* SnAuTe (No. 29): r²SCAN+rVV10 absorption of a small sphere in water (400 to 700 nm) 11 μm²/μm³, absorption of a small sphere in water (700 to 1350 nm) 4.6 μm²/μm³
* MgHfAu6 (C2/m): DFT-r2SCAN unscreened plasma energy of free electrons 4.53 eV, least unscreened plasma energy over polarisations 3.76 eV, plasmonic quality −ε1/ε2 at 633 nm 0.34, sunlight absorbed by an opaque piece 37 %, daylight through a 10 nm film 22 %, width of hyperbolic range 0.00 eV
* diuranium trinitride (No. 164): DFT-r2SCAN interband ε2 (3 eV) 10, interband ε2 (5 eV) 8.7
* Y2WCrSi2C (Cm): DFT-r2SCAN bulk modulus 134 GPa
* InRu2Sc (No. 225): DFT-r2SCAN site moments (Ru) 0.19 μB
* PtPdB (No. 31): DFT-r2SCAN resistivity times mean free path along worst axis 22.3 ×10⁻¹⁶ Ω m²
* GaInZnTeS3 (No. 1): r²SCAN+rVV10 volume 24.8 Å³/atom
* AgAsOSe (No. 4): DFT-r2SCAN mean electron mass 0.76 m_e